First-principles data

Formula & System & Theory & Shortest bond from adsorbate Hf to surface Cu [Å] \\
\hline
Hf(NEtMe)4 adsorbed on bare Cu(111) & non-dissociative adsorption, θ = 0.67 nm⁻² & rev-vdW-DF2 & 3.12 \\